Benchmark for BaAu2SnS4 (C2221)

### Density
| source | value | notes |
|---|---|---|
| DFT-r2SCAN | 6.19 g/cm³ | calculated |
| DFT-PBE | 6.02 g/cm³ | calculated |
| HSEsol | 6.45 g/cm³ | calculated |
| r2SCAN+rVV10 | 6.4 g/cm³ | calculated |
| measured | 6.34 g/cm³ | orthorhombic, calculated from lattice parameters |
| measured | 6.418 g/cm³ | X-ray density |